V_Cu⁰ in CuPt3Ca3 (space group Cmcm, No. 63) (42-atom supercell) was studied in GGA-PBEsol, where its density of states within about 0.4 eV of the Fermi energy equals 0.414 states/eV per atom. Within r²SCAN, a neutral Ge interstitial in CoNbGe2 (space group P4/nmm) (32-atom cell) is found to have a density of states within about 0.4 eV of the Fermi energy of 0.560 states/eV per atom. Within r2SCAN+SOC, Cu_Nb⁰ in CuRu2Nb (space group P4/mmm, No. 123) (32-atom supercell) is found to have a density of states within about 0.4 eV of the Fermi energy of 0.954 states/eV per atom. Within GGA-PBEsol, v_Fr⁰ in RuKFr2F6 (space group Fm-3m, No. 225) (30-atom supercell) is found to have a density of states within about 0.4 eV of the Fermi energy of 0.446 states/eV per atom, a spin polarization near the Fermi level of -94.59 %, a net μ_spin per cell of 4 μ_B and a max. atomic spin moment m_s of 0.920 μ_B. Within GGA-PBEsol, Sb_Co in C15 Co2Nb (space group Fd-3m, No. 227) (Sb doping level: 6.25%) is found to have a density of states within about 0.4 eV of the Fermi energy of 1.432 states/eV per atom. C_i⁰ in Al12WNb2Ti (space group Cmm2, No. 35) (48-atom supercell) was studied in GGA-PBEsol, where its density of states within about 0.4 eV of the Fermi energy equals 0.240 states/eV per atom. Li3AgO4 (space group Pmmm) was studied in optB88-vdW+U, where its density of states within about 0.4 eV of the Fermi energy equals 0.213 states/eV per atom. Within r2SCAN+rVV10+SOC, Al3Co6NbTi2 (space group Pmm2, No. 25) is found to have a density of states within about 0.4 eV of the Fermi energy of 0.695 states/eV per atom. Within GGA-PBEsol, Ta_Nb (12-fold site) in Nb5Te4 (space group I4/m, No. 87) (1 out of 15) is found to have a density of states within about 0.4 eV of the Fermi energy of 0.617 states/eV per atom. Within r²SCAN, v_O⁰ (site 3 of 4) in IrTi2WO8 (space group Cmm2, No. 35) (24-atom supercell) is found to have a density of states within about 0.4 eV of the Fermi energy of 0.112 states/eV per atom. V_Se⁰ (next to 1 Sn and 2 Ti) in PtSn2TiSe8 (space group P2/m, No. 10) (24-atom supercell) was studied in rVV10, where its density of states within about 0.4 eV of the Fermi energy equals 0.295 states/eV per atom. Within OFR2, LaPt4Zn (space group Cmmm) is found to have a density of states within about 0.4 eV of the Fermi energy of 0.424 states/eV per atom. Within r²SCAN, AuPdV (space group C2/c, No. 15) is found to have a density of states within about 0.4 eV of the Fermi energy of 0.731 states/eV per atom. Li_Pd in Pd2SrGeP (space group I4mm, No. 107) (1 out of 10) was studied in GGA-PBEsol, where its density of states within about 0.4 eV of the Fermi energy equals 0.440 states/eV per atom. Within GGA-PBEsol, Cr4W2GeSi (space group P4/mmm, No. 123) is found to have a density of states within about 0.4 eV of the Fermi energy of 0.916 states/eV per atom, a spin polarization near the Fermi level of -13.92 % and a max. atomic spin moment m_s of 0.768 μ_B. V_Au⁰ (site 3 of 3) in AgAu5 (space group P4/mmm, No. 123) (24-atom supercell) was studied in DFT-LDA, where its density of states within about 0.4 eV of the Fermi energy equals 0.308 states/eV per atom. Within r²SCAN, a neutral C vacancy (site 7 of 7) in Hf3TaNb3C7 (space group Cm) (42-atom cell) is found to have a density of states within about 0.4 eV of the Fermi energy of 0.253 states/eV per atom. Within r²SCAN, a neutral Ga vacancy in MnRh3Ga2 (space group P-3m1) (36-atom cell) is found to have a density of states within about 0.4 eV of the Fermi energy of 0.428 states/eV per atom, a spin polarization near the Fermi level of 36.36 %, a net μ_spin per cell of 27.34 μ_B and a max. atomic spin moment m_s of 3.896 μ_B. Sc_Cu⁰ in Cu4RhSc (space group F-43m, No. 216) (24-atom supercell) was studied in MS-B86bl, where its density of states within about 0.4 eV of the Fermi energy equals 0.561 states/eV per atom. Within HSE, v_Sb⁰ (9-fold site) in ZrSb (space group Cmcm, No. 63) (36-atom supercell) is found to have a density of states within about 0.4 eV of the Fermi energy of 0.458 states/eV per atom. Within r²SCAN, Hf_Ti in WTi2Ge2 (space group P4/mbm, No. 127) (1 out of 12) is found to have a density of states within about 0.4 eV of the Fermi energy of 0.401 states/eV per atom. Within GGA-PBEsol, Ta_Nb in NbHf2Sb (space group P4/mmm, No. 123) (1 out of 8) is found to have a density of states within about 0.4 eV of the Fermi energy of 0.662 states/eV per atom. Within r²SCAN, PtCu3 (space group P63/mmc) is found to have a density of states within about 0.4 eV of the Fermi energy of 0.371 states/eV per atom. V_Si⁰ (site 1 of 3) in WNb2Si3C6 (space group P3m1, No. 156) (48-atom supercell) was studied in r2SCAN+SOC, where its density of states within about 0.4 eV of the Fermi energy equals 0.293 states/eV per atom. A neutral N vacancy (next to 3 Mo, 1 Ta and 2 W) in TaWMo2N4 (space group C2) (24-atom cell) was studied in r²SCAN, where its density of states within about 0.4 eV of the Fermi energy equals 0.376 states/eV per atom. Within r²SCAN, Pb_As (site 1 of 2) in Hf2As (space group P31m, No. 157) (1 out of 9) is found to have a density of states within about 0.4 eV of the Fermi energy of 0.588 states/eV per atom. Cd substituting for Mg in MgScRh4 (space group F-43m) (1 in 4) was studied in GGA-PBEsol, where its density of states within about 0.4 eV of the Fermi energy equals 0.901 states/eV per atom. Within optB88-vdW, Ca_Ag⁰ (site 1 of 3) in Ag9Ca2Sr (space group C2/m, No. 12) (36-atom supercell) is found to have a density of states within about 0.4 eV of the Fermi energy of 0.450 states/eV per atom. Zr2S3 (space group P-31c, No. 163) was studied in revTPSS, where its density of states within about 0.4 eV of the Fermi energy equals 0.444 states/eV per atom. Within r2SCAN+D3(BJ)-ATM, GaAl23Cu12Ir12 (space group Cmm2, No. 35) is found to have a density of states within about 0.4 eV of the Fermi energy of 0.086 states/eV per atom. Mn_V (next to 3 Ge and 7 Si) in Mo2V2Ge3Si5 (space group Amm2, No. 38) (1 out of 6) was studied in MS-B86bl, where its density of states within about 0.4 eV of the Fermi energy equals 0.325 states/eV per atom. A neutral Sr vacancy in SrMgCu2 (space group P63/mmc) (32-atom cell) was studied in rev-vdW-DF2, where its density of states within about 0.4 eV of the Fermi energy equals 0.467 states/eV per atom.